According to PBEsol, Fe3CoPdNi (space group Cm) (+2.4% [001] uniaxial strain, lateral dimensions fixed) has a D(E) averaged from about 0.2 eV below to about 0.2 eV above EF of 0.866 states/eV per atom, a spin polarization near EF of -61.50 %, a maximum spin magnetic moment on a single atom of 2.724 μB, an E(ε) − E(0) of 7.072 meV atom⁻¹ and an axial stress under uniaxial loading (tensile positive) of 7.566 GPa.
At the revPBE level, Ni2GaBi (space group Pmn21) ((001) plane strained biaxially by +1.6%) shows a D(E) averaged from about 0.2 eV below to about 0.2 eV above EF of 0.613 states/eV per atom.
According to PBEsol, SiSn (space group Cm) ((001) plane strained biaxially by -1.5%) has a D(E) averaged from about 0.2 eV below to about 0.2 eV above EF of 0.093 states/eV per atom, an E(ε) − E(0) of 4.320 meV atom⁻¹ and a direction-averaged in-plane stress σip (positive for tension) of -1.690 GPa.
At the PBEsol level, AgZn (space group P4/mmm) (shear strain of +4.5% between the [110] and [001] directions) shows a D(E) averaged from about 0.2 eV below to about 0.2 eV above EF of 0.241 states/eV per atom, an average vF of 14.31 10⁵ m/s, an E(ε) − E(0) of 5.708 meV atom⁻¹ and a shear stress of 2.948 GPa.